Calculated properties

orthorhombic hafnium zirconium tin germanide (Hf2Zr4Sn2Ge) (space group #38); WC (remark: doubtful: it includes the strain energy of another functional's geometry); enthalpy of mixing ΔH_mix from the P-62m end members Hf6Sn2Ge and Zr6Sn2Ge: -24.31 meV atom⁻¹